First-principles data

- rhombohedral tin sulfide SnS$_{2}$ (R$\bar{3}$m), Si-on-Sn substitution ($\mathrm{Si_{Sn}}$) (site 1 of 2), 1 out of 12: r2SCAN+rVV10 calculated largest eigenvalue gap in the neighborhood of the Fermi level 1.438 eV, calculated energy separation between the highest filled and lowest empty states 1.438 eV; vs measured: undoped SnS2 (hexagonal, P-3m1): band gap = 2.22 eV (300 K)
- Cu2ZnI4 (I-42m), neutral I vacancy, 35-atom cell: HLE17 net spin magnetization integrated over the cell 1 Bohr magnetons, largest single-site spin moment (m$_{max}$) 0.337 Bohr magnetons
- orthorhombic PtAu$_{4}$Ag intermetallic (Cmc2$_{1}$): PET-OMAD-S (machine-learned potential) (remark: without LO-TO splitting) highest-frequency Γ mode without LO–TO splitting 165 cm-1
- HfTiPdCu (P4mm), (110) surface, 6.8 Å film: r²SCAN density of electronic states g(E) within roughly 0.2 eV on either side of the Fermi level 0.773 states/eV per atom